Calculated properties

## Ag1 Au3 Sn3 in R3̄, #148, (0001) slab, 11.5 Å thick layer
HISS results
remark: doubtful
electronic density of states near the Fermi level (within about 0.2 eV): 0.300 states/eV per atom

## P1 Ru1 Sr1 Zn1 in P4/nmm, #129
vdW-DF-C09 results
electronic density of states near the Fermi level (within about 0.2 eV): 0.437 states/eV per atom